orthorhombic NiGe, uniaxial strain ∥ [001]: -1.5%, transverse dimensions constant
functional: r²SCAN
mean nearest-neighbor separation: 2.316 Å
d_min(Ni–first shell): 2.316 Å
longest Ni bond length in the first coordination shell: 2.773 Å

B20 CrSi, uniaxial strain ∥ [110]: -4.5%, transverse dimensions constant
functional: r²SCAN
mean nearest-neighbor separation: 2.258 Å
d_min(Cr–first shell): 2.234 Å
longest Cr bond length in the first coordination shell: 2.806 Å

Pd2GeSi (Pmc21, No. 26), fixed Ni2GeSi cell
functional: r²SCAN
mean nearest-neighbor separation: 2.345 Å
average of the 10 shortest interatomic distances from the Pd site: 2.519 Å

baddeleyite-type TiO2 (P21/c), on the lattice of VO2
functional: r²SCAN
mean nearest-neighbor separation: 1.910 Å
average of the 7 shortest interatomic distances from the Ti site: 1.991 Å

NiPt4Al5 (P3m1, No. 156), fixed NiAg4Al5 cell
functional: r²SCAN
mean nearest-neighbor separation: 2.580 Å
average of the 12 shortest interatomic distances from the Pt site: 2.852 Å

CrPdP (P-62m), spins 120° order
functional: GGA-PBEsol
mean nearest-neighbor separation: 2.401 Å

corundum-type In2O3, sheared by +2.25% between the [0001] and [1-100] axes
functional: HSE
mean nearest-neighbor separation: 2.123 Å
d_min(O–first shell): 2.119 Å
longest O bond length in the first coordination shell: 2.280 Å

CaWO4 (I41/a), +3% uniaxial strain along [001], other dimensions held
functional: r²SCAN
mean nearest-neighbor separation: 1.913 Å
d_min(O–first shell): 1.800 Å
longest O bond length in the first coordination shell: 1.800 Å

HfTiZr4Sn4 (P4/m, No. 83), fixed HfTiZr4Ga4 cell
functional: r²SCAN
mean nearest-neighbor separation: 2.747 Å
average of the 9 shortest interatomic distances from the Sn site: 2.819 Å

Rb2ZnSnTe4 (I-42m, No. 121), uniaxial strain ∥ [001]: -1.5%, transverse dimensions constant
functional: HSE
mean nearest-neighbor separation: 2.938 Å
d_min(Sn–first shell): 2.760 Å
longest Sn bond length in the first coordination shell: 2.760 Å

Sc3Ni (Cmcm, No. 63), (001) biaxial strain, ε∥ = -4.5%, ε⊥ = 0
functional: r²SCAN
mean nearest-neighbor separation: 2.547 Å
d_min(Sc–first shell): 2.528 Å
longest Sc bond length in the first coordination shell: 2.567 Å

Ge5Si4C (Imm2, No. 44), (001) biaxial strain, ε∥ = +3%, ε⊥ = 0
functional: r²SCAN
mean nearest-neighbor separation: 2.335 Å
d_min(Ge–first shell): 2.246 Å
longest Ge bond length in the first coordination shell: 2.444 Å

Mo6W5Ru (Immm, No. 71), fixed Ta6W5Ru cell
functional: r²SCAN
mean nearest-neighbor separation: 2.773 Å
average of the 8 shortest interatomic distances from the Mo site: 2.787 Å

famatinite-type In3GaAs4, uniaxial strain ∥ [001]: +3%, transverse dimensions constant
functional: r²SCAN
mean nearest-neighbor separation: 2.562 Å
d_min(Ga–first shell): 2.499 Å
longest Ga bond length in the first coordination shell: 2.499 Å

wurtzite ZnS, sheared by +2.4% between the [1-100] and [11-20] axes
functional: HSE
mean nearest-neighbor separation: 2.344 Å
d_min(Zn–first shell): 2.344 Å
longest Zn bond length in the first coordination shell: 2.354 Å

Cu2BiMnSe4 (I-42m, No. 121), fixed Cu2InMnSe4 cell
functional: GGA-PBEsol
mean nearest-neighbor separation: 2.409 Å
average of the 4 shortest interatomic distances from the Bi site: 2.757 Å

21H-SiC (P3m1, No. 156), (0001) biaxial strain, ε∥ = +3%, ε⊥ = 0
functional: r²SCAN
mean nearest-neighbor separation: 1.900 Å
d_min(C–first shell): 1.898 Å
longest C bond length in the first coordination shell: 1.934 Å

Hg5SeTe4 (I-4m2, No. 119), sheared by +3.6% between the [001] and [110] axes
functional: r²SCAN
mean nearest-neighbor separation: 2.796 Å
d_min(Se–first shell): 2.711 Å
longest Se bond length in the first coordination shell: 2.737 Å

K3Cd2F7 (I4/mmm, No. 139), fixed K3Zn2F7 cell
functional: r²SCAN
mean nearest-neighbor separation: 2.193 Å
average of the 6 shortest interatomic distances from the Cd site: 2.091 Å

RbVBr3 (P63/mmc, No. 194), uniaxial strain ∥ [1-100]: +1.5%, transverse dimensions constant
functional: r²SCAN
mean nearest-neighbor separation: 2.863 Å
d_min(V–first shell): 2.646 Å
longest V bond length in the first coordination shell: 2.650 Å

CsGaSe3 (Cc, No. 9), sheared by +1.5% between the [100] and [010] axes
functional: HSE
mean nearest-neighbor separation: 2.647 Å
d_min(Cs–first shell): 3.717 Å
longest Cs bond length in the first coordination shell: 4.050 Å

H2V2O5 (C2/m, No. 12), (001) biaxial strain, ε∥ = +2.4%, ε⊥ = 0
functional: r²SCAN
mean nearest-neighbor separation: 1.404 Å
d_min(O–first shell): 1.003 Å
longest O bond length in the first coordination shell: 1.792 Å

hexagonal Gd2O3 (P-3m1, No. 164), sheared by +5.4% between the [11-20] and [1-100] axes
functional: GGA-PBEsol
mean nearest-neighbor separation: 2.286 Å
d_min(O–first shell): 2.229 Å
longest O bond length in the first coordination shell: 2.652 Å

W2V2S5Te3 (Pm, No. 6), (100) biaxial strain, ε∥ = -2.25%, ε⊥ = 0
functional: r2SCAN+D3(BJ)
mean nearest-neighbor separation: 2.433 Å
d_min(V–first shell): 2.300 Å
longest V bond length in the first coordination shell: 2.388 Å

Cs3KO8 (C2, No. 5), fixed Cs3RbO8 cell
functional: GGA-PBEsol
mean nearest-neighbor separation: 1.830 Å
average of the 10 shortest interatomic distances from the K site: 2.872 Å

TiMoTaC3 (P3m1, No. 156), uniaxial strain ∥ [0001]: -3%, transverse dimensions constant
functional: r²SCAN
mean nearest-neighbor separation: 2.164 Å
d_min(Mo–first shell): 2.167 Å
longest Mo bond length in the first coordination shell: 2.178 Å

Re3Ge (I4/mmm, No. 139), fixed Mn3Ge cell
functional: GGA-PBEsol
mean nearest-neighbor separation: 2.533 Å
average of the 12 shortest interatomic distances from the Re site: 2.554 Å

SrCuSeF (P4/nmm, No. 129), fixed SrCuSF cell
functional: GGA-PBEsol
mean nearest-neighbor separation: 2.431 Å
average of the 4 shortest interatomic distances from the Se site: 2.450 Å

Ta2VO6 (P42/mnm), +3% biaxial strain in the (001) plane, other dimensions held
functional: r²SCAN
remark: not the ground state
mean nearest-neighbor separation: 2.014 Å
d_min(Ta–first shell): 1.988 Å
longest Ta bond length in the first coordination shell: 2.050 Å

Ga2Al3O8 (C2/m, No. 12), uniaxial strain ∥ [100]: -1.5%, transverse dimensions constant
functional: r²SCAN
mean nearest-neighbor separation: 1.851 Å
d_min(Al–first shell): 1.864 Å
longest Al bond length in the first coordination shell: 1.946 Å

InAl3STe5 (Cm, No. 8), fixed InSb3STe5 cell
functional: r2SCAN+rVV10
mean nearest-neighbor separation: 2.567 Å
average of the 6 shortest interatomic distances from the Al site: 3.017 Å

Sc3Fe2RuSi3 (Amm2, No. 38), (001) biaxial strain, ε∥ = -3.6%, ε⊥ = 0
functional: GGA-PBEsol
mean nearest-neighbor separation: 2.417 Å
d_min(Sc–first shell): 2.559 Å
longest Sc bond length in the first coordination shell: 2.905 Å